Simulation summary

| Compound | Space group | Theory | G [GPa] | Young's modulus [GPa] | Poisson's ratio ν | Calculated density [g/cm3] | Bulk modulus [GPa] | A$_U$ |
|---|---|---|---|---|---|---|---|---|
| Mg$_2$Rh$_3$Ge$_2$ | R3m, No. 160 | r2SCAN meta-GGA | 55.8 | 148 | 0.32 | 7.73 | 138 | 0.14 |
| ordered Hg$_{0.4}$Cd$_{0.6}$Se$_{0.2}$S$_{0.8}$ | I$\bar{4}$m2, No. 119 | r2SCAN+rVV10 | 13.7 | 38.1 | 0.39 | 6.06 | 59.2 | 1.3 |
| Ba3WO6 | P-1 | r2SCAN meta-GGA | 27.1 | 73.4 | 0.35 | 6.61 | 81.6 | 2.3 |
| Sr4Ru2O9 | P321 | r2SCAN meta-GGA | 48.1 | 123 | 0.28 | 5.30 | 94.0 | 0.08 |
| Pd$_{17}$In$_4$Se$_4$ | I4/m, No. 87 | r2SCAN meta-GGA | 35.2 | 95.0 | 0.35 | 10.2 | 105 | 1.5 |
| W$_2$CrB$_2$ | P4/mbm, No. 127 | r2SCAN meta-GGA | 216 | 531 | 0.23 | 13.9 | 329 | 0.12 |
| Sc2RhSi3 | Cm | r2SCAN meta-GGA | 55.0 | 144 | 0.31 | 4.77 | 124 | 0.49 |
| BaFeN2 | C2/c | r2SCAN meta-GGA | 25.9 | 68.9 | 0.33 | 5.62 | 67.6 | 2.4 |
| Ba$_2$Sr$_6$IrPt | Fm$\bar{3}$m, No. 225 | r2SCAN meta-GGA | 12.9 | 32.6 | 0.26 | 4.44 | 22.8 | 0.31 |
| La$_2$Pt$_3$P | Fmmm, No. 69 | r2SCAN meta-GGA | 30.5 | 84.3 | 0.38 | 11.2 | 115 | 0.51 |
| ScCu2As2 | P-3m1 | r2SCAN meta-GGA | 32.4 | 88.0 | 0.36 | 6.25 | 102 | 0.84 |
| MnMo$_2$F$_{12}$ | P$\bar{1}$, No. 2 | r2SCAN+U+rVV10 | 13.1 | 32.4 | 0.24 | 3.92 | 20.3 | 0.89 |